Calculated properties

Crystal  Functional  Remark  Result
AlInP2(112) (P-4m2) [zincblende (110)]/AlInAs2(112) (P-4m2) [zincblende (110)] interface, coincidence cell 2  r2SCAN+rVV10  -  W_sep 1.79 J/m^2; distance between the closest film and substrate atoms 2.39 Å; interface dipole energy 0.06 eV
vertical arsenene/InSe heterostructure of monolayers  r2SCAN+rVV10  -  interlayer binding energy 11.68 meV Å⁻²; interlayer separation 3.593 Å; interface dipole energy -0.041 eV
LuB2 contact on 4H-SiC(000-1)  r2SCAN with HSE06 band edges  this method failed its lab check  n-type barrier height 1.08 eV; p-type barrier height 2.06 eV
SiO2/SiGe  DFT-r2SCAN  a learned potential made the glass; this method failed its lab check  density of the dielectric 2.308 g/cc; insulator's high-frequency relative permittivity ε_∞ 2.179
film of largely disordered Al3Pb on HfO2  DFT-r2SCAN  a learned potential made the glass; this method failed its lab check  EWF 3.562 eV
LaTe(100) (Fm-3m) on Cu2ZnGeSe4(001) (I-42m)  r2SCAN+rVV10 with HSE06 band edges  this method failed a lab check: a barrier's change between two metals on one substrate  n-type barrier height 0.31 eV; p-type barrier height 0.48 eV
RuSb2(010) (Pnnm)/Ba2TiO4(001) (P21/c) stack  r2SCAN+rVV10 with HSE06 band edges  -  valence band lineup (RuSb2 measured from Ba2TiO4) 2.04 eV; conduction band lineup (RuSb2 measured from Ba2TiO4) -3.20 eV
La2O3(0001) (P-3m1)/Rh(111) (Fm-3m) interface  r2SCAN+rVV10  this method missed its lab check  zero-frequency relative permittivity of the film in the normal direction 25.1
Cu2HgSiSe4(110) (Pmn21)/CaO(100) (Fm-3m) interface  r2SCAN+rVV10  -  W_sep 0.38 J/m^2; shortest nearest-neighbor distance across the interface 2.34 Å; interface dipole potential 1.21 eV
amorphous Si1O1.71N0.19 on 4H-SiC  r2SCAN with hybrid band edges  a learned potential made the glass  valence-band offset ΔE_v (hole barrier) 2.27 eV
CdS(110) (F-43m)/AlInP2(100) (P-4m2) [zincblende (110)] stack  DFT-HSE06  not checked against measurements  valence band lineup (CdS measured from AlInP2) -0.96 eV; conduction band lineup (CdS measured from AlInP2) -1.03 eV
LaCu2 contact on c-BN(001)  DFT-r2SCAN  -  energy per unit interface area 3.19 J/m^2